Simulation summary

formula & case & method & remark & ε∞ (E ⊥ c) & out-of-plane optical dielectric constant (parallel to c) \\
\hline
wurtzite GaN:Sc with 16.7% cation substitution and Sc columns running along the c axis & no external stress, supercell composition Ga40Sc8N48 & PBEsol & the same calculation in r2SCAN+rVV10 missed its lab check & 6.05 & 6.19 \\
anion-substituted WZ ZnO ([Se] = 2.08% of anions) & no external stress, supercell composition Zn48O47Se & r2SCAN+rVV10 & this method missed its lab check & 4.49 & 4.56 \\
In-doped wurtzite GaN with In on 50% of cation sites & stress-free, Ga24In24N48 SQS supercell, one configuration & r2SCAN+rVV10 & this method missed its lab check & 6.67 & 6.87 \\
Y-doped wurtzite Al0.67Sc0.33N with Y on 2.08% of cation sites & stress-free, Al31Sc16YN48 SQS supercell, one configuration & LDA & the same calculation in r2SCAN+rVV10 missed its lab check & 5.44 & 5.72 \\
wurtzite AlN with oxygen substituted on 6.25% of anion sites and a compensating cation-vacancy concentration of 2.08% of cation sites & (0001) film, biaxial misfit strain -1%, Al47N45O3 computational cell & LDA & the same calculation in r2SCAN+rVV10 missed its lab check & 4.32 & 4.54 \\
Li/In co-substituted wurtzite ZnO with cation-site fractions of 8.33% Li and 8.33% In & stress-free, Zn40Li4In4O48 SQS supercell, one configuration & PBEsol & the same calculation in r2SCAN+rVV10 missed its lab check; the gap is narrow, which makes responses unsure & 5.47 & 5.49 \\
Mg/Ta co-substituted wurtzite AlN with cation-site fractions of 25% Mg and 12.5% Ta & stress-free, Al30Mg12Ta6N48 SQS supercell, one configuration & r2SCAN+rVV10 & this method missed its lab check & 4.75 & 5.10 \\
wurtzite-type AlN substituted with zinc on 18.8% of the cation sites and compensating nitrogen vacancies on 6.25% of the nitrogen sites & stress-free, Al39Zn9N45 SQS supercell, one configuration & r2SCAN+rVV10 & this method missed its lab check & 4.55 & 4.88 \\
wurtzite AlN with Nd on 25% of the cation sites & stress-free, one quasi-random Al36Nd12N48 cell & r²SCAN & the same calculation in r2SCAN+rVV10 missed its lab check & 5.41 & 5.42 \\
wurtzite-type AlN substituted with calcium on 18.8% of the cation sites and compensating nitrogen vacancies on 6.25% of the nitrogen sites & stress-free, Al39Ca9N45 SQS supercell, one configuration & r²SCAN & the same calculation in r2SCAN+rVV10 missed its lab check & 4.69 & 4.88 \\
Y-doped wurtzite AlN with Y on 33.3% of cation sites & stress-free, Al32Y16N48 SQS supercell, one configuration & r²SCAN & the same calculation in r2SCAN+rVV10 missed its lab check & 5.15 & 5.22 \\
Zr-doped wurtzite AlN with Zr on 6.25% of cation sites and charge-compensating vacancies on 2.08% of cation sites & (0001) film, -2% biaxial strain, one Al44Zr3N48 SQS & PBEsol & the same calculation in r2SCAN+rVV10 missed its lab check & 4.80 & 5.09 \\